GGA-PBE predicts that ZrTi₂N₃ in P3̄m1 has a heat of formation of -1.70 eV/atom. PBE+D3(BJ) predicts that CdZn₃O₄ in P4mm has a heat of formation of -0.93 eV/atom. GGA-PBE gives PtCuAl in Imm2 a heat of formation of -0.60 eV/atom. r²SCAN predicts that Cd7Sn in P4/mmm has a heat of formation of 0.06 eV/atom. PBE+D3(BJ) predicts that TiNb₂S₄Se₂ in P3̄m1 has a heat of formation of -1.14 eV/atom. r²SCAN gives Cu3PS4 in Pc a heat of formation of -0.24 eV/atom. PET-MAD-S 1.6 (machine-learned potential) gives Li₂Pb in Fm3̄m a heat of formation of -0.11 eV/atom. GGA-PBEsol gives Ga₃AlN₂As₂ in P3m1 a heat of formation of -0.24 eV/atom. MACE-MPA-0 (machine-learned potential) gives Hf₃ZrC₃P in Pmmm a heat of formation of -0.94 eV/atom. GGA-PBEsol predicts that HfN in P6₃/mmc (remark: doubtful) has a heat of formation of -1.92 eV/atom. When HfN (Fm-3m) is measured, the formation enthalpy is -373.6 kJ/mol, or -1.936 eV/atom (298.15 K). PET-OMat-S (machine-learned potential) predicts that W₂Ta in Fmmm has a heat of formation of -0.07 eV/atom. PBE+D3(BJ) predicts that PbHgSSe in P-6m2 has a heat of formation of -0.15 eV/atom. RPBE gives WO₃ in Pm3̄m (remark: doubtful: it includes the strain energy of another functional's geometry) a heat of formation of -1.97 eV/atom. Measurements on it find a formation enthalpy of -843 kJ/mol (ReO3 type). optB88-vdW predicts that Sr₂ZrRuO₆ in I4/m (remark: doubtful: it includes the strain energy of another functional's geometry) has a heat of formation of -2.95 eV/atom. SevenNet-l3i5 (machine-learned potential) predicts that LiBe₂BO₃F₂ in R32 has a heat of formation of -2.74 eV/atom. GGA-PBE gives In₅BN₃P₃ in Cm a heat of formation of 0.22 eV/atom. rev-vdW-DF2 predicts that CoSbH₃ in Cmcm has a heat of formation of 0.19 eV/atom. rSCAN predicts that LiInSe₂ in P4̄m2 (remark: doubtful: it includes the strain energy of another functional's geometry) has a heat of formation of -1.04 eV/atom. GGA-PBEsol predicts that Zr₂Ta₃C₅ in C2/m has a heat of formation of -0.80 eV/atom. PET-OMat-S (machine-learned potential) gives RbHg4As3 in P4/mmm (remark: doubtful: it relaxed to a cell whose proportions differ from the given one's by over 8%) a heat of formation of -0.01 eV/atom. rev-vdW-DF2 predicts that SnCdS₂ in P4mm has a heat of formation of -0.37 eV/atom. RPBE predicts that RbSe₄I in F4̄3m has a heat of formation of 0.07 eV/atom. rev-vdW-DF2 gives ScGe₂SbTe₅ in P3m1 a heat of formation of -0.41 eV/atom. GGA-PBEsol predicts that TiPtSi2 in Pm has a heat of formation of -0.61 eV/atom.